First-principles data

Q: What does DFT (r2SCAN) give for tin on the indium site (Sn_In) in SrIn2P2 in R-3m (1 in 14)?
A: The lattice constant a is 4.134 Å, the lattice constant c is 27.09 Å, the mean distance from the doped site to its 4 nearest neighbours is 2.704 Å and the change in volume per atom is 1.094 %.

Task: estimate the hybrid DFT (HSE06) result for selenium on the tellurium site (Se_Te) in CuInSiTe4 in I-4 (1 in 20).
Answer: lattice constant a 6.258 Å, lattice constant c 11.28 Å, mean distance from the doped site to its 3 nearest neighbours 2.481 Å and change in volume per atom -0.988 %

Task: estimate the r²SCAN+rVV10 result for carbon on the sulfur site (C_S) in 1T-niobium disulphide (5.56% C).
Answer: lattice constant a 3.384 Å, lattice constant c 5.892 Å, mean distance from the doped site to its 3 nearest neighbours 2.028 Å and change in volume per atom 0.064 %

Q: What does DFT (r2SCAN) give for lutetium on the yttrium site (Lu_Y) in LaYGe3 in C2/c (1 in 6)?
A: The lattice constant a is 4.350 Å, the lattice constant b is 26.89 Å, the lattice constant c is 4.016 Å, the mean distance from the doped site to its 7 nearest neighbours is 2.960 Å and the change in volume per atom is -0.484 %.

Task: estimate the DFT (r2SCAN) result for La2Pd4GeAs3 in C222.
Answer: lattice constant a 6.210 Å, lattice constant b 6.219 Å and lattice constant c 10.14 Å

Q: What does DFT (r2SCAN) give for iron on the hafnium site (Fe_Hf) (6-fold site) in Hf3Si2 in P4/mbm (1 in 18)?
A: The lattice constant a is 6.981 Å, the lattice constant c is 3.633 Å, the mean distance from the doped site to its 6 nearest neighbours is 2.694 Å and the change in volume per atom is -1.284 %.

Task: estimate the DFT (r2SCAN) result for silver on the platinum site (Ag_Pt) in PtPd2Ni9 in P4/mmm (1 in 4).
Answer: lattice constant a 3.618 Å, lattice constant c 10.85 Å, mean distance from the doped site to its 12 nearest neighbours 2.585 Å and change in volume per atom 0.314 %

Task: estimate the DFT (r2SCAN) result for molybdenum on the vanadium site (Mo_V) in A15 V3Sn in Pm-3n (16.7% Mo).
Answer: lattice constant a 4.960 Å, mean distance from the doped site to its 14 nearest neighbours 2.878 Å and change in volume per atom 1.524 %

Task: estimate the DFT (r2SCAN) result for an isolated sheet of Ca2MnI6.
Answer: lattice constant a 7.625 Å and height between the outermost atoms 3.444 Å

Task: estimate the DFT (r2SCAN) result for sulfur on the nitrogen site (S_N) in potassium nitride (K3N) in P6_3/mcm (1 in 6).
Answer: lattice constant a 7.765 Å, lattice constant c 7.544 Å, mean distance from the doped site to its 6 nearest neighbours 3.053 Å and change in volume per atom 5.375 %

Task: estimate the r²SCAN+D3(BJ) result for chromium on the gallium site (Cr_Ga) (site 1 of 2) in 3R-gallium(II) selenide (1 in 14).
Answer: lattice constant a 3.769 Å, lattice constant c 23.94 Å, mean distance from the doped site to its 4 nearest neighbours 2.452 Å and change in volume per atom 0.063 %

Task: estimate the DFT (PBEsol) result for a sheet of PdGeS3 (remark: doubtful: this method may have relaxed the cell to another structure than the given one).
Answer: lattice constant a 3.449 Å, lattice constant b 5.975 Å and height between the outermost atoms 10.61 Å

Task: estimate the DFT (r2SCAN) result for Ga substituting for Cu in Cu2ZnGeTe4 in I-42m (1 in 8).
Answer: lattice constant a 6.085 Å, lattice constant c 12.06 Å, mean distance from the doped site to its 4 nearest neighbours 2.661 Å and change in volume per atom 2.543 %

Task: estimate the DFT (r2SCAN) result for rhombohedral B13C2.
Answer: lattice constant a 5.648 Å and lattice constant c 12.09 Å
When B13C2 (R-3m) is measured, a = 5.633, c = 12.164 Å (rhombohedral, 300 K, X-ray diffraction).

Q: What does DFT (r2SCAN) give for gold on the palladium site (Au_Pd) (site 3 of 3) in Pd5In6 in C2/m (1 in 15)?
A: The lattice constant a is 8.022 Å, the lattice constant b is 13.59 Å, the lattice constant c is 4.580 Å, the mean distance from the doped site to its 14 nearest neighbours is 3.039 Å and the change in volume per atom is 0.684 %.

Q: What does hybrid DFT (HSE06) give for strontium selenite (SrSeO3) in Pnma?
A: The lattice constant a is 12.62 Å, the lattice constant b is 5.513 Å and the lattice constant c is 4.462 Å.